First-principles data

Si(100)-(2×1), with one OH and one H on each dimer, and every OH on the same side of the row, C atom (in C2H4O; bonded to H, O and C, and to Si of the surface) of reacted MeCHO (inserted into a surface Si-Si bond), coverage 0.85 per nm² by HSE06 ΔSCF on r2SCAN+rVV10 geometries (remark: other products may be lower) → C 1s core ionization energy (relative to the vacuum level of the surface with no adsorbate, calibrated using one experimental peak) 290.28 eV
α-cristobalite SiO2 (101) with silanol number αOH = 4.9 nm⁻² (single silanols), C atom (in C4H12NSi; bonded to 2 H, N and C; one of 2 alike) of the adsorbed product of the step O-H* + SiH2(NEt2)2 → O-SiH2(NEt2)* + HNEt2, coverage 0.61 per nm² by HSE06 ΔSCF on r2SCAN+rVV10 geometries (remark: its lab check passed, but had no case like this; the product may have lower forms) → C 1s core ionization energy (relative to the vacuum level of the surface with no adsorbate, calibrated using one experimental peak) 291.31 eV
pristine ruthenium (0001) substrate, C atom (in C2H6N; bonded to 3 H and N; C-N 1.44 Å) of the adsorbed product of the step Ta(NMe2)5 → Ta(NMe2)4* + NMe2*, coverage 0.99 per nm² by PBEsol ΔSCF on r2SCAN+rVV10 geometries (remark: its lab check passed, but had no case like this; the product may have lower forms) → C 1s core-level binding energy (CLBE, Fermi-level reference, aligned to one measured peak) 285.42 eV
pristine molybdenum (110) substrate, C atom (bonded to 3 H and N; one of 8 alike) of intact adsorbed Hf(NMe2)4, coverage 0.89 per nm² by PBEsol ΔSCF on r2SCAN+rVV10 geometries (remark: its lab check passed, but had no case like this; the hole is probably overscreened in this small cell; a charge-transfer final state, so the main line may lie higher) → C 1s core-level binding energy (CLBE, Fermi-level reference, aligned to one measured peak) 286.43 eV
clean (-111) face of HfO2 in the monoclinic phase, C atom (in C4H12NSi; bonded to N and 3 C) of reacted SiH2(NHtBu)2 (split into C4H12NSi (on Hf and O) and C4H10N (on Hf)), coverage 0.76 per nm² by HSE06 ΔSCF on r2SCAN+rVV10 geometries (remark: its lab check passed, but had no case like this; other products may be lower) → C 1s core ionization energy (relative to the vacuum level of the surface with no adsorbate, calibrated using one experimental peak) 292.04 eV